{"formula": "Ta3GaGe5", "sg": "C2", "xc": "DFT (r2SCAN)", "density [g/cm³]": 11.26, "energy above competing phases [meV/atom]": 4, "cohesive energy [eV/atom]": 5.35, "states at Fermi level [per eV per atom]": 0.21}
{"formula": "NaTa2Sb", "sg": "P4/nmm", "xc": "r²SCAN+rVV10", "density [g/cm³]": 9.24, "energy above competing phases [meV/atom]": 117, "cohesive energy [eV/atom]": 5.35, "states at Fermi level [per eV per atom]": 0.48}
{"formula": "Ca3GdPd11AuO16", "sg": "No. 8", "xc": "DFT (r2SCAN)", "density [g/cm³]": 8.06, "energy above competing phases [meV/atom]": 53, "cohesive energy [eV/atom]": 4.59}
{"formula": "LaOs2B2", "sg": "No. 70", "xc": "DFT (r2SCAN)", "density [g/cm³]": 11.68, "energy above competing phases [meV/atom]": -68, "cohesive energy [eV/atom]": 7.03, "states at Fermi level [per eV per atom]": 0.31}
{"formula": "V3Re3OsGe", "sg": "No. 166", "xc": "DFT (r2SCAN)", "density [g/cm³]": 14.68, "cohesive energy [eV/atom]": 6.33, "states at Fermi level [per eV per atom]": 0.387}
{"formula": "Ti5Ta3Al2B8C2", "sg": "No. 194", "xc": "DFT (r2SCAN)", "density [g/cm³]": 7.29, "energy above competing phases [meV/atom]": 28, "cohesive energy [eV/atom]": 6.88}
{"formula": "BaCaCdGa2GeO8", "sg": "No. 143", "xc": "DFT (r2SCAN)", "density [g/cm³]": 5.26, "energy above competing phases [meV/atom]": 48, "cohesive energy [eV/atom]": 4.93}
{"formula": "AlVW2O10", "sg": "No. 81", "xc": "DFT (r2SCAN)", "density [g/cm³]": 5.59, "energy above competing phases [meV/atom]": 40, "cohesive energy [eV/atom]": 6.26}